First-principles data

Compound & Space group & System & Theory & Result \\
\hline
monoclinic GaInB₄As₆ & Cm & -2% uniaxial strain along [001] & PET-OMat-S (machine-learned potential) & E(ε) − E(0) 3.805 meV per atom; tension-positive uniaxial stress -3.486 GPa \\
Mo2IrPt5 & Amm2 & +1% biaxial strain in the (001) plane & PET-OMat-S (machine-learned potential) & E(ε) − E(0) 4.098 meV per atom; mean biaxial stress (tension positive) 4.240 GPa \\
orthorhombic NiZrGe & Pnma & +2% uniaxial strain along [100] & PET-OMAD-S (machine-learned potential) & E(ε) − E(0) 3.258 meV per atom; tension-positive uniaxial stress 3.509 GPa \\
orthorhombic CuZn₇ & Fmmm & -4.5% biaxial strain in the (010) plane, other dimensions held & DFT (PBEsol) & E(ε) − E(0) 43.35 meV per atom; mean biaxial stress (tension positive) -13.07 GPa \\